DFT results

Al<sub>2</sub>InAs<sub>3</sub> (space group Cc, monoclinic) by HSE06+D3 → net magnetic moment μ 0.00 μB/atom
Sn<sub>8</sub>Zn<sub>8</sub>Cu<sub>16</sub>OTe<sub>7</sub>Se<sub>24</sub> (space group Cm, monoclinic) by HSEsol → volume per atom 23.5 A^3/atom
ZnB2O4 (space group C2/c) by r2SCAN → net magnetic moment μ 0.00 μB/atom
aluminum orthoarsenate (AlAsO<sub>4</sub>) (space group R-3, rhombohedral) by r²SCAN+rVV10 → elastic shear modulus 60 GPa, elastic modulus 145 GPa
Sc2TeS2 (space group Fddd) by HSE06 → theoretical minimum vertical gap between the valence and conduction bands 0.69 eV, theoretical energy gap including spin-orbit interaction 0.63 eV
TiCaTeO<sub>6</sub> (space group P312, trigonal) by r²SCAN+rVV10 → volume per atom 12.7 A^3/atom
(111) MoV surface (space group Pm-3m, cubic) by PBEsol → electron work function 4.13 eV
GdPb<sub>14</sub>NaS<sub>16</sub> (space group Fmm2, orthorhombic) by HSE06 → theoretical E<sub>g</sub> 0.94 eV
Sn<sub>4</sub>Ni<sub>20</sub>CsTe<sub>8</sub> (space group Cmmm, orthorhombic) by r²SCAN+rVV10 (remark: the magnetic order is undecided) → net magnetic moment μ 0.06 μB/atom
C32Ti31Tm (space group C2/m), compare: mixture by RPBE (remark: 4f levels left out) → volume V from the Hammer–Hansen–Nørskov functional (RPBE) 10.50 A^3/atom, E<sub>form</sub> (GGA-RPBE) -0.740 eV atom⁻¹
filled skutterudite Ru<sub>4</sub>LaAs<sub>12</sub> by r2SCAN → net magnetic moment μ 0.00 μB/atom
In<sub>7</sub>Cd<sub>15</sub>HgCu<sub>8</sub>BS<sub>32</sub> (space group P1, triclinic) by r²SCANh → volume per atom 22.8 A^3/atom